At the harmonic transition-state theory on optB88-vdW//rev-vdW-DF2 level, the reaction Zn(acac)* → Zn* + acac* on Mo(110) (acac: acetylacetonate) (remark: the same calculation in rev-vdW-DF2 missed its lab check on barriers; no saddle, as the path falls straight to the products; a reactant or product has no intact minimum) shows a log10 of the backward rate constant in site⁻¹ s⁻¹ at 300 °C and unit coverages of 9.6.